Calculated properties

FeNp2N3 (Immm) by r2SCAN => average QTAIM charge of Fe 0.85 e, average QTAIM charge of Np 1.93 e, average QTAIM charge of N -1.57 e
LaY₂Zn₄Si₄ (Immm) by r2SCAN => average QTAIM charge of La 1.40 e, average QTAIM charge of Y 1.66 e, average QTAIM charge of Zn -0.27 e, average QTAIM charge of Si -0.91 e
Ca₂PtIrO₆ (C2/m) by r2SCAN => average QTAIM charge of Ca 1.59 e, average QTAIM charge of Pt 1.53 e, average QTAIM charge of Ir 1.72 e, average QTAIM charge of O -1.07 e
PbCdZnO4 (Imma) by r2SCAN => average QTAIM charge of Pb 2.06 e, average QTAIM charge of Cd 1.28 e, average QTAIM charge of Zn 1.35 e, average QTAIM charge of O -1.17 e
Zr5Ga3O (P63/mcm) by r2SCAN => average QTAIM charge of Zr 1.29 e, average QTAIM charge of Ga -1.67 e, average QTAIM charge of O -1.46 e
Li₄RuPdGa₂ (P4̄m2) by r2SCAN => average QTAIM charge of Li 0.84 e, average QTAIM charge of Ru -1.37 e, average QTAIM charge of Pd -1.30 e, average QTAIM charge of Ga -0.34 e
BaCu₂Bi₂ (P4/nmm) by r2SCAN+rVV10 => average QTAIM charge of Ba 1.26 e, average QTAIM charge of Cu -0.14 e, average QTAIM charge of Bi -0.48 e
Mg₄ScNb₃N₈ (R3̄m) by r2SCAN => average QTAIM charge of Mg 1.73 e, average QTAIM charge of Sc 1.86 e, average QTAIM charge of Nb 2.23 e, average QTAIM charge of N -1.93 e
YNbSi (I4/mmm) by r2SCAN => average QTAIM charge of Y 1.51 e, average QTAIM charge of Nb 0.40 e, average QTAIM charge of Si -1.91 e
TiMnCu₄Zn₂ (P4/mmm) by r2SCAN => average QTAIM charge of Ti 1.37 e, average QTAIM charge of Mn 0.69 e, average QTAIM charge of Cu -0.50 e, average QTAIM charge of Zn -0.02 e
AgAu₆Sn₂ (C2/m) by r2SCAN => average QTAIM charge of Ag 0.17 e, average QTAIM charge of Au -0.29 e, average QTAIM charge of Sn 0.79 e
CsRbEu₂Sb₂ (P4mm) by r2SCAN+rVV10 => average QTAIM charge of Cs 0.67 e, average QTAIM charge of Rb 0.74 e, average QTAIM charge of Eu 1.21 e, average QTAIM charge of Sb -1.92 e
CaIr₂Ga₂ (I4/mmm) by r2SCAN => average QTAIM charge of Ca 1.47 e, average QTAIM charge of Ir -1.01 e, average QTAIM charge of Ga 0.27 e
Rb₃GaBi₂ (Ibam) by r2SCAN+rVV10 => average QTAIM charge of Rb 0.71 e, average QTAIM charge of Ga 0.17 e, average QTAIM charge of Bi -1.15 e
CaPt2GeSi (P4/nmm) by r2SCAN => average QTAIM charge of Ca 1.44 e, average QTAIM charge of Pt -1.40 e, average QTAIM charge of Ge 0.29 e, average QTAIM charge of Si 1.07 e
Rb₂CrI₆ (Fm3̄m) by r2SCAN+U+rVV10 => average QTAIM charge of Rb 0.85 e, average QTAIM charge of Cr 1.25 e, average QTAIM charge of I -0.49 e
Ni₄Ir₃ (I4/mmm) by r2SCAN => average QTAIM charge of Ni 0.15 e, average QTAIM charge of Ir -0.20 e
HfTi₃Sn₂C₂ (P3m1) by r2SCAN => average QTAIM charge of Hf 1.57 e, average QTAIM charge of Ti 1.50 e, average QTAIM charge of Sn -0.90 e, average QTAIM charge of C -2.14 e
Ca₂Pd₄GaAl₃ (P4̄m2) by r2SCAN => average QTAIM charge of Ca 1.44 e, average QTAIM charge of Pd -1.91 e, average QTAIM charge of Ga 0.17 e, average QTAIM charge of Al 1.53 e
La₄Pt₂Au (I4₁/amd) by r2SCAN => average QTAIM charge of La 1.40 e, average QTAIM charge of Pt -1.83 e, average QTAIM charge of Au -1.93 e
VCoNiZn (F4̄3m) by r2SCAN => average QTAIM charge of V 1.06 e, average QTAIM charge of Co -0.44 e, average QTAIM charge of Ni -0.64 e, average QTAIM charge of Zn 0.02 e
palladium hydride (PdH) (Fm3̄m) by r2SCAN => average QTAIM charge of Pd 0.10 e, average QTAIM charge of H -0.10 e
Sc₃Rh₄P₄ (Immm) by r2SCAN => average QTAIM charge of Sc 1.62 e, average QTAIM charge of Rh -0.45 e, average QTAIM charge of P -0.77 e
strontium dialuminate (SrAl₄O₇) (Pmn2₁) by r2SCAN => average QTAIM charge of Sr 1.71 e, average QTAIM charge of Al 2.56 e, average QTAIM charge of O -1.71 e
HoHg₃ (P6₃/mmc) by r2SCAN => average QTAIM charge of Ho 1.65 e, average QTAIM charge of Hg -0.55 e
BaCu₂Ga₃ (Cmcm) by r2SCAN => average QTAIM charge of Ba 1.14 e, average QTAIM charge of Cu -0.27 e, average QTAIM charge of Ga -0.20 e
Y3CSb (Cmcm) by r2SCAN => average QTAIM charge of Y 1.52 e, average QTAIM charge of C -2.41 e, average QTAIM charge of Sb -2.05 e
C9H16O5 (P21) by r2SCAN+rVV10 => average QTAIM charge of C 0.43 e, average QTAIM charge of H 0.11 e, average QTAIM charge of O -1.14 e
Ca₂Ag₃Al (Fmmm) by r2SCAN => average QTAIM charge of Ca 1.39 e, average QTAIM charge of Ag -1.06 e, average QTAIM charge of Al 0.38 e
Sc₃Sb₂Te (Immm) by r2SCAN+rVV10 => average QTAIM charge of Sc 1.57 e, average QTAIM charge of Sb -1.67 e, average QTAIM charge of Te -1.38 e
Ca₃Zn₃Te₂O₁₂ garnet by r2SCAN => average QTAIM charge of Ca 1.63 e, average QTAIM charge of Zn 1.33 e, average QTAIM charge of Te 3.44 e, average QTAIM charge of O -1.31 e
ScZnGa (P6₃mc) by r2SCAN => average QTAIM charge of Sc 1.50 e, average QTAIM charge of Zn -0.60 e, average QTAIM charge of Ga -0.90 e